Calculated properties

ScCuSe₂ (P-42₁m) | GGA-PBEsol | hole eff. mass (directional harmonic avg.): 0.328 mₑ | Hill shear modulus: 37.26 GPa | E_Hill: 95.44 GPa | elastic stiffness constant C11: 113.3 GPa | elastic stiffness constant C12: 49.96 GPa